Within PBE, the titanium iridium oxide TiIrO4 (space group I-4m2) (remark: doubtful) is found to have an electronic density of states near the Fermi level (within about 0.4 eV) of 0.488 states/eV per atom.

A neutral sulfur self-interstitial in TiSnS2Te2 (space group P3m1) (24-atom cell) was studied in PBEsol (remark: doubtful), where its electronic density of states near the Fermi level (within about 0.4 eV) equals 0.483 states/eV per atom.

Within r2SCAN, scandium at the yttrium position in yttrium ruthenium aluminum silicide YRu3AlSi (space group P-6m2) (1 in 6) is found to have an electronic density of states near the Fermi level (within about 0.4 eV) of 0.854 states/eV per atom.

A neutral Ni vacancy (site 2 of 3) in PtNi3Si4 (space group Pm) (32-atom cell) was studied in r2SCAN, where its electronic density of states near the Fermi level (within about 0.4 eV) equals 0.281 states/eV per atom.

Within PBE+D3(BJ), phosphorus at the selenium position (next to 3 Pt) in tin platinum selenide SnPtSe4 (space group P-3m1) (6.25% P) is found to have an electronic density of states near the Fermi level (within about 0.4 eV) of 0.254 states/eV per atom.

Si3CGe2 (space group Imm2) (under +1.6% of biaxial strain in the (001) plane (on the ordered crystal's own axes)) was studied in r2SCAN, where its electronic density of states near the Fermi level (within about 0.4 eV) equals 0.062 states/eV per atom.

Within PBEsol, the Sr-Ca-Mg compound Sr3CaMg8 (space group P3m1) (remark: doubtful) is found to have an electronic density of states near the Fermi level (within about 0.4 eV) of 0.766 states/eV per atom.

γ-brass Ag5Zn8 was studied in PBE (remark: doubtful: the k-mesh, or the interpolation on it, may be too coarse), where its electronic density of states near the Fermi level (within about 0.4 eV) equals 0.197 states/eV per atom.

Hydrogen at the carbon position in Zr4Al2CN (space group P-3m1) (1 in 4) was studied in PBEsol, where its electronic density of states near the Fermi level (within about 0.4 eV) equals 0.465 states/eV per atom.

Ga substituting for Zn in CuZn (space group R-3m) (1 in 16) was studied in r2SCAN, where its electronic density of states near the Fermi level (within about 0.4 eV) equals 0.255 states/eV per atom.

Within PBEsol, sulfur at the nitrogen position (site 1 of 2) in Ga3N2As (space group P3m1) (1 in 8) is found to have an electronic density of states near the Fermi level (within about 0.4 eV) of 0.156 states/eV per atom.

Within GFN1-xTB (tight binding), phosphorus at the sulfur position (site 2 of 3) in Zr2S3Se (space group P3m1) (1 in 12) (remark: doubtful: it relaxed to a cell whose proportions differ from the given one's by over 8%) is found to have an electronic density of states near the Fermi level (within about 0.4 eV) of 0.568 states/eV per atom.

beta-divanadium hydride (space group C2/m) was studied in PBE, where its electronic density of states near the Fermi level (within about 0.4 eV) equals 0.704 states/eV per atom.

Within PBEsol, niobium(IV) carbide (space group P63/mmc) is found to have an electronic density of states near the Fermi level (within about 0.4 eV) of 0.490 states/eV per atom.

Within PBE, GaInAsSb (space group R3m) is found to have an electronic density of states near the Fermi level (within about 0.4 eV) of 0.121 states/eV per atom.

Within PBEsol, Co2IrPtNi4Si8 (space group Pm) is found to have an electronic density of states near the Fermi level (within about 0.4 eV) of 0.318 states/eV per atom.

Within PBE, vanadium dioxide(B) is found to have an electronic density of states near the Fermi level (within about 0.4 eV) of 0.413 states/eV per atom, a degree of spin polarisation around EF of 92.36 % and a highest spin moment of any atom of 0.897 μ_B.

The (100) facet of beta-tin (11.9 Å film) was studied in PBEsol, where its electronic density of states near the Fermi level (within about 0.4 eV) equals 0.554 states/eV per atom.

Within AM05, a neutral nitrogen self-interstitial in rock-salt zirconium mononitride (space group Fm-3m) (32-atom cell) is found to have an electronic density of states near the Fermi level (within about 0.4 eV) of 0.330 states/eV per atom.

Within PBEsol, ZrTiNO (space group R3m) is found to have an electronic density of states near the Fermi level (within about 0.4 eV) of 0.411 states/eV per atom.

Within PBE, lead at the tantalum position in tantalum niobium carbide TaNbC (space group P3m1) (16.7% Pb) is found to have an electronic density of states near the Fermi level (within about 0.4 eV) of 0.362 states/eV per atom.

A neutral selenium antisite on the silver site in silver selenide AgSe (space group F-43m) (32-atom cell) was studied in r2SCAN, where its electronic density of states near the Fermi level (within about 0.4 eV) equals 0.732 states/eV per atom.

Within PBEsol, zinc at the silver position (site 1 of 2) in epsilon-Ag3Sn (space group Pmmn) (8.33% Zn) (remark: doubtful: the k-mesh, or the interpolation on it, may be too coarse) is found to have an electronic density of states near the Fermi level (within about 0.4 eV) of 0.255 states/eV per atom.

A neutral aluminum antisite on the iron site (next to 4 Al and 4 Fe) in D03-ordered triiron aluminide (32-atom cell) was studied in PBEsol, where its electronic density of states near the Fermi level (within about 0.4 eV) equals 0.949 states/eV per atom, its degree of spin polarisation around EF equals -20.85 %, its M_tot per cell equals 43.31 μ_B and its highest spin moment of any atom equals 2.356 μ_B.

Within rVV10, the vanadium molybdenum sulfide VMoS4 (space group P-1) is found to have an electronic density of states near the Fermi level (within about 0.4 eV) of 0.556 states/eV per atom.

the hafnium niobium carbide Hf5Nb3C8 (space group P4/mmm) was studied in revPBE, where its electronic density of states near the Fermi level (within about 0.4 eV) equals 0.239 states/eV per atom.

A neutral sodium vacancy (9-fold site) in Na6GeSe (space group P-6m2) (24-atom cell) was studied in PBEsol, where its electronic density of states near the Fermi level (within about 0.4 eV) equals 0.304 states/eV per atom.

Within PBEsol, CrB-type tungsten monoboride is found to have an electronic density of states near the Fermi level (within about 0.4 eV) of 0.379 states/eV per atom.

Within PBE, K substituting for Ba in BaAl4 (space group I4/mmm) (1 in 5) is found to have an electronic density of states near the Fermi level (within about 0.4 eV) of 0.275 states/eV per atom.

Within AM05, a neutral copper self-interstitial in thorium copper silicide ThCu2Si2 (space group I4/mmm) (25-atom cell) is found to have an electronic density of states near the Fermi level (within about 0.4 eV) of 0.328 states/eV per atom.

Within PBE, W substituting for Sc in rock-salt ScN (space group Fm-3m) (1 in 16) is found to have an electronic density of states near the Fermi level (within about 0.4 eV) of 0.172 states/eV per atom.

Within r2SCAN, a neutral molybdenum antisite on the niobium site in titanium niobium molybdenum nitride Ti2NbMoN4 (space group P-3m1) (32-atom cell) is found to have an electronic density of states near the Fermi level (within about 0.4 eV) of 0.561 states/eV per atom.